crystal; system; functional; remark; result
free-standing (01-11) film of 6 cation layers cut from hexagonal (P-3m1) La2O3; indexed on a 3.9 × 3.9 × 6.1 Å cell, 2×1 cell, with 3 × (O replaced by NH) on each face per 55 Å² cell; LDA on r2SCAN+rVV10 geometries; "not checked against measurements; sensitive to the arrangement of H"; absolute vacuum-level difference between the two surfaces 0.00 eV
a stack of monoclinic ZrO2(001) on amorphous SiO2; interface 1; HSE06; "one small model of the interface; this method missed its lab check"; "valence band offset (VBM of monoclinic ZrO2 less that of amorphous SiO2) 0.53 eV; conduction band offset (CBM of amorphous SiO2 less that of monoclinic ZrO2) 1.73 eV"